Calculated properties

Q: What does PBEsol give for NaHV2O6 (R3) (remark: doubtful)?
A: The directional harmonic mean hole mass ⟨1/m_h*⟩⁻¹ is 3.508 mₑ.

Task: estimate the r2SCAN result for HfNbO4 (#12) (remark: doubtful).
Answer: directional harmonic mean hole mass ⟨1/m_h*⟩⁻¹ 1.974 mₑ

Q: What does r2SCAN give for Zn3InGaO6 (#160)?
A: The directional harmonic mean hole mass ⟨1/m_h*⟩⁻¹ is 1.084 mₑ.

Q: What does PBEsol give for Sc2GaN3 (#164) (+1.2% (0001) biaxial strain)?
A: The directional harmonic mean hole mass ⟨1/m_h*⟩⁻¹ is 0.666 mₑ, the ΔE vs. the undeformed cell is 4.659 meV/atom and the ⟨σ_∥⟩ (tension positive) is 5.814 GPa.

Task: estimate the PBE result for lithium bismuthate (#167) (remark: doubtful).
Answer: directional harmonic mean hole mass ⟨1/m_h*⟩⁻¹ 3.073 mₑ

Q: What does RPBE give for Cs3KAg2Sb2 (#6) (remark: doubtful)?
A: The directional harmonic mean hole mass ⟨1/m_h*⟩⁻¹ is 1.963 mₑ.

Task: estimate the PBEsol result for forsterite (magnesium orthosilicate) (#62) (uniaxial [100] strain of -3%).
Answer: directional harmonic mean hole mass ⟨1/m_h*⟩⁻¹ 1.984 mₑ, ΔE vs. the undeformed cell 5.307 meV/atom and longitudinal stress in uniaxial tension (+) or compression (−) -5.222 GPa

Q: What does PBEsol give for CaH12O6Br2 (P321) (remark: doubtful)?
A: The directional harmonic mean hole mass ⟨1/m_h*⟩⁻¹ is 1.275 mₑ.

Q: What does rev-vdW-DF2 give for GeBi3SbTe7 (P3m1)?
A: The directional harmonic mean hole mass ⟨1/m_h*⟩⁻¹ is 0.093 mₑ.

Task: estimate the GFN1-xTB (tight binding) result for W3MoS8 (P-6m2) (+0.75% shear strain between [1-100] and [0001]).
Answer: directional harmonic mean hole mass ⟨1/m_h*⟩⁻¹ 0.703 mₑ, ΔE vs. the undeformed cell 0.030 meV/atom and shear stress 0.081 GPa

Q: What does LDA give for wurtzite AlSb (P63mc) (+1.5% biaxial strain in the (0001) plane)?
A: The directional harmonic mean hole mass ⟨1/m_h*⟩⁻¹ is 0.186 mₑ, the ΔE vs. the undeformed cell is 4.763 meV/atom and the ⟨σ_∥⟩ (tension positive) is 1.775 GPa.
Experiment gives unstrained AlSb (F-43m) a hole mass of 0.4 m_e.

Task: estimate the PW91 result for ordered Mg0.5Zn0.5O (#8) (uniaxial [001] strain of +4.5%, laterally clamped).
Answer: directional harmonic mean hole mass ⟨1/m_h*⟩⁻¹ 0.825 mₑ

Task: estimate the r2SCAN result for a nanosheet of ordered InTe0.5Se0.5.
Answer: directional harmonic mean hole mass ⟨1/m_h*⟩⁻¹ 0.248 mₑ and average in-plane Young's modulus of the sheet 48.72 N/m

Q: What does PBE give for GeTi3O8 (#65)?
A: The directional harmonic mean hole mass ⟨1/m_h*⟩⁻¹ is 2.137 mₑ.

Task: estimate the PBEsol result for BaMoS4 (#88) (uniaxial [001] strain of -3%).
Answer: directional harmonic mean hole mass ⟨1/m_h*⟩⁻¹ 1.105 mₑ, ΔE vs. the undeformed cell 2.657 meV/atom and longitudinal stress in uniaxial tension (+) or compression (−) -0.971 GPa

Q: What does rev-vdW-DF2 give for β-K2Hg3Ge2S8?
A: The directional harmonic mean hole mass ⟨1/m_h*⟩⁻¹ is 0.829 mₑ.

Q: What does revPBE give for Tl6SiGeF14 (#65) (at a pressure of 6 GPa)?
A: The directional harmonic mean hole mass ⟨1/m_h*⟩⁻¹ is 1.050 mₑ.

Q: What does PBE+D3(BJ) give for ordered Sb2S1.5Se1.5 (#11) (-1% (001) biaxial strain)?
A: The directional harmonic mean hole mass ⟨1/m_h*⟩⁻¹ is 0.489 mₑ, the ΔE vs. the undeformed cell is 1.397 meV/atom and the ⟨σ_∥⟩ (tension positive) is -0.885 GPa.

Q: What does PBEsol give for a nanosheet of BiAs3Se3Te3?
A: The directional harmonic mean hole mass ⟨1/m_h*⟩⁻¹ is 0.393 mₑ.

Q: What does PBEsol give for In2Al5N7 (#119) (remark: doubtful)?
A: The directional harmonic mean hole mass ⟨1/m_h*⟩⁻¹ is 0.609 mₑ.

Task: estimate the AM05 result for Ga2BN3 (R3).
Answer: directional harmonic mean hole mass ⟨1/m_h*⟩⁻¹ 0.604 mₑ

Q: What does PBEsol give for titanium dioxide-B (+1.5% (001) biaxial strain)?
A: The directional harmonic mean hole mass ⟨1/m_h*⟩⁻¹ is 3.903 mₑ, the ΔE vs. the undeformed cell is 5.550 meV/atom and the ⟨σ_∥⟩ (tension positive) is 5.190 GPa.
In the lab, unstrained TiO2 (anatase, I41/amd) shows a hole mass of 0.8 m_e (298 K).

Q: What does LDA give for ScGaAl2N4 (P3m1)?
A: The directional harmonic mean hole mass ⟨1/m_h*⟩⁻¹ is 0.682 mₑ.

Q: What does PBEsol give for yttrium niobate (#14)?
A: The directional harmonic mean hole mass ⟨1/m_h*⟩⁻¹ is 4.243 mₑ.